First-principles data

Crystal  Symmetry  System  Theory  Remark  ΔEf [eV]
Nb3C2I  P-3m1  neutral B interstitial, 24-atom host supercell, chemical potentials taken from the elemental phases  DFT (PBE)  doubtful: it includes the strain energy of another functional's geometry  2.25
CdScInO4  R3m  neutral interstitial Sc, 28-atom host supercell, chemical potentials taken from the elemental phases  MACE-MPA-0 (machine-learned potential)  -  -2.22
Cd2Zn2S3Se  P3m1  neutral Zn vacancy (next to 3 S and 1 Se), 32-atom cell, from the pure elements  DFT (PBEsol)  doubtful  3.25
Sc2GaAlS6  R3  neutral S vacancy (site 2 of 2), 30-atom cell, from the pure elements  DFT (PBEsol)  -  2.30
anti-PbCl2-type Cs2Se  -  neutral H interstitial, 24-atom supercell, Cs-rich conditions  DFT (PBE)  doubtful: it includes the strain energy of another functional's geometry  1.58
ZrTi3Si8  Cm  neutral antisite Si on the Ti sublattice (site 1 of 2), 24-atom host supercell, chemical potentials taken from the elemental phases  PET-MAD-S 1.6 (machine-learned potential)  -  4.43
RhCoAl2  P4/mmm  neutral Co-site vacancy, 32-atom host supercell, chemical potentials taken from the elemental phases  PET-OMat-S (machine-learned potential)  -  1.18
Ge7Si3  Cm  neutral Si-site vacancy (site 1 of 2), 30-atom supercell, Ge-rich conditions  DFT (PBE)  doubtful: it includes the strain energy of another functional's geometry  2.03
Al2SeS  R3m  neutral interstitial S, 28-atom host supercell, chemical potentials taken from the elemental phases  PBE+D3(BJ)  -  -0.99
InSb  -  neutral In-site vacancy, 32-atom supercell, In-rich conditions  PET-MAD-S 1.6 (machine-learned potential)  -  2.79
TiW2NbSi4  Pmm2  neutral W-site vacancy (next to 6 Si, 4 Ti and 2 W), 32-atom host supercell, chemical potentials taken from the elemental phases  PET-MAD-S 1.6 (machine-learned potential)  -  1.49
Sn2Ge7Si7  C2  neutral Ge-site vacancy (site 1 of 4), 32-atom host supercell, chemical potentials taken from the elemental phases  DFT (PBE)  doubtful: it includes the strain energy of another functional's geometry  2.19
Ta2NbN3  P-6m2  neutral antisite Nb on the Ta sublattice, 24-atom host supercell, chemical potentials taken from the elemental phases  SevenNet-0 (machine-learned potential)  -  0.04
CuPt-type Ga2AsSb  -  neutral Sb-site vacancy, 28-atom host supercell, chemical potentials taken from the elemental phases  PET-OMAD-S (machine-learned potential)  -  2.06
Ge3Si2C  P3m1  neutral antisite Si on the C sublattice, 24-atom host supercell, chemical potentials taken from the elemental phases  optB88-vdW  doubtful: it includes the strain energy of another functional's geometry  -1.84
BiSbSeTe2  -  neutral antisite Te on the Bi sublattice in a sheet, 20-atom host supercell, chemical potentials taken from the elemental phases  SevenNet-0 (machine-learned potential)  -  0.85
SnSi4C5  I-4m2  neutral Si-on-C antisite (site 1 of 3), 50-atom cell, from the pure elements  PET-OMat-S (machine-learned potential)  -  3.09
In2Al3SbAs4  P1  neutral Sb-on-Al antisite (site 1 of 3), 30-atom cell, from the pure elements  r2SCAN+rVV10  doubtful: it includes the strain energy of another functional's geometry  2.14
SiGe  Imm2  neutral Ge-site vacancy, -1.2% biaxial (110) strain, 32-atom supercell, Si-rich conditions  DFT (PBE)  -  3.54
In2PSb  P3m1  neutral P-site vacancy, 36-atom host supercell, chemical potentials taken from the elemental phases  PET-OMat-S (machine-learned potential)  -  1.75
PbSiGe2  P3m1  neutral Pb-site vacancy (next to 3 Ge and 1 Si), 32-atom host supercell, chemical potentials taken from the elemental phases  revPBE  doubtful: it includes the strain energy of another functional's geometry  -0.18
Ge6S2SeTe3  P1  neutral S vacancy (site 1 of 2), 24-atom cell, from the pure elements  DFT (PBE)  doubtful: it includes the strain energy of another functional's geometry  2.01
rutile-type SiO2  -  neutral O-site vacancy, 24-atom supercell, Si-rich conditions  PBEsol+D3(BJ)  doubtful: it includes the strain energy of another functional's geometry  2.42
W4S5Se3  Cm  neutral Se-site vacancy (site 2 of 3), 24-atom host supercell, chemical potentials taken from the elemental phases  optB88-vdW  doubtful: it includes the strain energy of another functional's geometry  2.73
HfZrSe4  P-3m1  neutral antisite Hf on the Zr sublattice, 24-atom host supercell, chemical potentials taken from the elemental phases  PET-OMat-S (machine-learned potential)  doubtful: it includes the strain energy of another functional's geometry  0.02
Ga3AlO6  Cm  neutral Al-site vacancy, 40-atom host supercell, chemical potentials taken from the elemental phases  PET-OMat-S (machine-learned potential)  -  11.86
GaAlSb2  R3m  neutral Al-on-Ga antisite, 28-atom cell, from the pure elements  AM05  doubtful: it includes the strain energy of another functional's geometry  0.09
Al2S3  R-3c  neutral F interstitial, 30-atom cell, Al-rich  MS2  doubtful: it includes the strain energy of another functional's geometry  0.26
MgCl2  P42/mnm  neutral interstitial Mg, -1% biaxial (001) strain, 24-atom supercell, Mg-rich conditions  PET-OMat-S (machine-learned potential)  -  3.14
PtTe  R-3m  neutral N interstitial, 28-atom supercell, Te-rich conditions  DFT (PBE)  doubtful: it includes the strain energy of another functional's geometry  3.30
CaN2  I4/mmm  neutral Ca vacancy, 24-atom cell, N-rich  PBE+D4  doubtful: it includes the strain energy of another functional's geometry  0.94
Nb2CN  Imma  neutral C-site vacancy (site 2 of 2), 32-atom host supercell, chemical potentials taken from the elemental phases  DFT (r2SCAN)  -  0.21